Computed values

crystal, case, theory, remark, "diagonal component of the isotropic elastic dipole tensor, P11 = P22 = P33 (charge state +2, EF at VBM, positive for lattice expansion) [eV]"
AlAs, "Ca interstitial, in the lowest-energy configuration along its migration path", DFT (PBEsol), not checked against measurements, 9.9